At the PBE0 level, ordered Cd0.25Zn0.75O (P-4m2, no. 115) shows a threshold energy for strong absorption (10 per micrometer) of 2.658 eV, an optical reflectance for 589 nm light of 12.76 %, a n at 589 nm of 2.111, an imaginary part of the refractive index at 589 nm of 0.000, a n at 193 nm of 1.844 and an imaginary part of the refractive index at 193 nm of 0.388.
According to EAM (force field), intermetallic PtCu3Al6 (P3m1, no. 156) has a lowest q = 0 optical phonon frequency ν_opt (minus sign if imaginary) of 38.41 cm⁻¹.
At the r2SCAN level, intermetallic W5Mo7 (P2/m, no. 10) shows an a-axis lattice constant of 5.472 Å, a lattice constant b of 4.479 Å, a unit cell dimension c of 7.742 Å, a density ρ of 13.92 g/cm3, a ⟨dNN⟩ of 2.734 Å and a conventional unit-cell parameter β of 90.04 deg.
At the PET-OMat-S (machine-learned potential) level, the uranium nickel phosphide UNiP2 (P4/nmm, no. 129) (biaxial ε∥ = +1%, (001) plane) shows a mean atomic volume of 16.0 Å³/atom.
According to PBEsol+SOC, the rubidium praseodymium selenide RbPrSe2 (R-3m, no. 166) has a total magnetic moment per atom of 0.49 μB/atom.
According to LDA, the calcium nickel arsenide Ca2Ni3As (R-3m, no. 166) (remark: doubtful: it includes the strain energy of another functional's geometry) has a formation enthalpy of -0.46 eV atom⁻¹.
At the PBEsol level, antiperovskite Ca3SnO (Pm-3m) (-1.5% biaxial strain in the (110) plane) shows a theoretical band gap Eg of 0.00 eV.
At the r2SCAN level, PbGeAs2 (I-42d, no. 122) (under 1 GPa pressure) shows a dilatation ΔV/V of -2.722 %.
At the PBEsol+D3(BJ) level, Ga2Al2PAs3 (P3m1) shows a direction-averaged hole mass mh (harmonic mean) of 0.207 m₀.
At the HSE06 level, Ti2Cu4Ni2B (I4/mmm) shows a theoretical band gap Eg of 0.00 eV.
At the r2SCAN+D3(BJ) level, BrI (Cmcm, no. 63) shows a theoretical band gap Eg of 1.29 eV.
According to r2SCAN, intermetallic W2Mo5 (I4/mmm, no. 139) has a density ρ of 12.80 g/cm3, a ⟨dNN⟩ of 2.732 Å, an a-axis lattice constant of 3.155 Å, a unit cell dimension c of 22.10 Å and an average nearest-neighbor distance at the 8-coordinate W site of 2.734 Å.